Simulation summary

PBE0-D3(BJ)//ωB97X-D3(BJ) predicts that the gas-phase ion-pair formation e⁻ + TaCl2(NMe2) → TaCl2⁻ + NMe2⁺ (rearranged) + e⁻ (remark: not checked against measurements; a ground state's spin is unsure) has a thermochemical threshold energy at 0 K of 8.42 eV.
r2SCAN-D4//ωB97X-D3(BJ) predicts that the gas-phase dissociative ionization e⁻ + Ni(CO)2(NCMe) → Ni(CO)2 + MeCN⁺ + 2 e⁻ (NCMe: acetonitrile) (remark: not checked against measurements) has a thermochemical threshold energy at 0 K of 12.97 eV.
r2SCAN-D4//ωB97X-D3(BJ) predicts that gas-phase electron-attachment dissociation of WOCl₄(NC5H5) into [WCl₄(NC5H5)]⁻ + O (py: pyridine) (remark: not checked against measurements) has a thermochemical threshold energy at 0 K of 4.12 eV.
B2GP-PLYP-D3(BJ)//ωB97X-D3(BJ) gives the gas-phase dissociative ionization e⁻ + Fe(iPr-amd)2 → Fe(iPr-amd) + iPr-amd⁺ (rearranged) + 2 e⁻ (iPr-amd: N,N'-diisopropylacetamidinato) (remark: not checked against measurements; a ground state's spin is unsure) a thermochemical threshold energy at 0 K of 9.82 eV.
CCSD(T)//ωB97X-D3(BJ) predicts that the gas-phase dissociative ionization e⁻ + SbMe2(NEtMe) → SbMe(NEtMe)⁺ + CH3 + 2 e⁻ (remark: not checked against measurements) has a thermochemical threshold energy at 0 K of 8.68 eV.
r2SCAN-D4//ωB97X-D3(BJ) gives the gas-phase DEA channel yielding iPr⁻ and NbCl₄ from Nb(iPr)Cl₄ (remark: not checked against measurements) a thermochemical threshold energy at 0 K of 1.79 eV.
B2GP-PLYP-D3(BJ)//ωB97X-D3(BJ) predicts that the gas-phase ion-pair formation e⁻ + LaCp2Br → LaCp2⁺ + Br⁻ + e⁻ (remark: not checked against measurements) has a thermochemical threshold energy at 0 K of 6.23 eV.
B2GP-PLYP-D3(BJ)//ωB97X-D3(BJ) predicts that the gas-phase dissociative electron attachment e⁻ + Zr(NCO)(NMe2)3 → Zr(NCO)(NMe2)2 + NMe2⁻ (remark: not checked against measurements) has a thermochemical threshold energy at 0 K of 3.51 eV.